Calculated properties

1. PtPd8 (I4/mmm), (001) surface, 3.9 Å film: EAM (force field) γ_surf 1.8 J m⁻²
2. SrZnOTe (P63mc): r2SCAN+D4 hole effective mass m_h* harmonically averaged over directions 0.346 m_0
3. aluminium sulphide (I4_1md): r2SCAN+D4 (remark: doubtful: it includes the strain energy of another functional's geometry) E_f -1.3 eV atom⁻¹ [measured: Al2S3 (P61): formation enthalpy -172.9 kcal/mol (298 K, combustion microbomb calorimetry)]
4. ordered In0.25Ga0.75Se (Pm-3m): rSCAN DOS within ~0.4 eV of E_F 0.355 states/eV per atom
5. RuIr2Co, (100) surface slab, ~8 Å thick ({110} of the parent tetragonal lattice), outermost Ru replaced by Ni: DFT (PBEsol) (remark: doubtful) work function Φ 5.2 eV
6. HfTiF6 (Fm-3m), O substituting for F, 16.7% O: r2SCAN meta-GGA DOS within ~0.4 eV of E_F 0.046 states/eV per atom, spin polarization near the Fermi level 99.62 %, total spin magnetic moment of the cell 1 μB, highest spin moment of any atom 0.729 μB
7. Y4RuPt3(110) surface (P4/mmm), 9.7 Å thick layer: PET-OMat-S (machine-learned potential) γ_surf 1.1 J m⁻²
8. Sn4PtS8Se2 (P3m1): SCAN+rVV10 calculated largest E_g near the Fermi energy 0.439 eV, calculated highest occupied to lowest unoccupied eigenvalue gap 0.439 eV
9. rock-salt yttrium mononitride, Pt replacing Y (PtY), 1-in-16 replacement: DFT (PBEsol) (remark: doubtful) total spin magnetic moment of the cell 0.407 μB, highest spin moment of any atom 0.201 μB
10. Hf2TaNbC4 (I4/mmm), neutral Hf-site vacancy (VHf), 32-atom supercell: DFT (PBEsol) DOS within ~0.4 eV of E_F 0.288 states/eV per atom
11. V15Al (Pm-3m), neutral interstitial B (B_{i}), V-rich case, periodic cell with 32 atoms: PET-OMat-S (machine-learned potential) formation enthalpy 0.5 eV
12. Co2AsTe2 (P63/mmc), sheet, 1 layer: HSE03 (remark: doubtful) work function Φ 5.0 eV
13. Hf2MnIr (P4/mmm): PET-OMat-S (machine-learned potential) minimum optical phonon frequency ω_min at the Γ point (imaginary modes negative) 91.76 cm⁻¹
14. Y2Pt6Al, (001) film, about 12 Å thick (on the ordered crystal's own axes), with Pd for the outermost Pt: DFT (PBEsol) DOS within ~0.2 eV of E_F 0.387 states/eV per atom
15. Sc5RuAl4 (P4/mmm), (110) surface, 7.0 Å film: SevenNet-0 (machine-learned potential) γ_surf 1.2 J m⁻²
16. Ti2Nb2C3 (P-1), neutral Ti-on-Nb antisite, 28-atom cell: r2SCAN meta-GGA average outward movement of the atoms coordinating the defect site -0.023 Å, max. displacement of host atoms 0.033 Å
17. Zr4SnPN2 (P-6m2), (11-20) surface, 8.3 Å film: HSE06 hybrid DFT DOS within ~0.2 eV of E_F 0.417 states/eV per atom
18. Sc3CuZn3Si2 (P31m): WC DOS within ~0.4 eV of E_F 0.325 states/eV per atom
19. CuHgSI (Pna2_1), neutral Cu-on-S antisite (CuS), 32-atom supercell, referenced to the pure elements: r2SCAN meta-GGA formation enthalpy 2.1 eV
20. Cd4MgZn3S2Te6 (Cm): r2SCAN meta-GGA mean interatomic distance between zinc and its 4 nearest neighbouring atoms 2.631 Å, mean interatomic distance between magnesium and its 4 nearest neighbouring atoms 2.671 Å
21. Cd4ZnSSe4 (Imm2): r2SCAN meta-GGA calculated band gap 1.2 eV
22. Au3InGaSb (P2_1/m): DFT (PBEsol) V/N 20 A^3/atom
23. ordered SnS1.25Te0.75 (Pm), neutral S-on-Te antisite (STe) (site 2 of 3), 24-atom supercell: r2SCAN+D3(BJ) average outward movement of the atoms coordinating the defect site -0.044 Å, max. displacement of host atoms 0.099 Å
24. HfTiNi2 (P21/m), (010) surface, 7.9 Å film: r2SCAN meta-GGA DOS within ~0.2 eV of E_F 0.829 states/eV per atom
25. ordered AlP0.5As0.5 (C222), Sn replacing As (SnAs) (site 2 of 2), 1-in-18 replacement: DFT-LDA (remark: doubtful) total spin magnetic moment of the cell 0.937 μB, highest spin moment of any atom 0.343 μB
26. MgSnSi2O6 (R3): HSE06+D3 (remark: doubtful) conduction-band effective mass 1.35 m_0
27. Cu2Al, (001) film, about 11 Å thick, with In for the outermost Al: DFT (PBEsol) ⟨d_NN⟩ 2.549 Å, vertical distance between the top and bottom atoms 10.06 Å, separation between a replacement atom and the closest atom in the rest of the thin film 2.626 Å
28. Ca3MgC6 (Pm): HSE06 hybrid DFT mean interatomic distance between magnesium and its 5 nearest neighbouring atoms 2.418 Å, mean interatomic distance between calcium and its 5 nearest neighbouring atoms 2.551 Å
29. Sr6Sn2O (P21/c), neutral Sr-on-Sn antisite, 36-atom cell: r2SCAN meta-GGA (remark: doubtful: the moment doesn't fit the electron count, so bands are partly filled on this k-mesh) total spin magnetic moment of the cell 3.256 μB, highest spin moment of any atom 0.359 μB
30. CsRbCaCl4, (100) surface slab, approximately 8 Å thick, with Sr on the outermost Ca sites: HSE06 hybrid DFT CBM depth below vacuum 1.2 eV
31. Pt4Pd5Ge4(101) surface (I4/m), 3.7 Å thick layer: HSE06 hybrid DFT calculated band gap 0.0 eV
32. GeSiC(010) surface (Cm), 8.3 Å thick layer: HSE06 hybrid DFT (remark: doubtful: the cell may not be fully relaxed) work function Φ 4.4 eV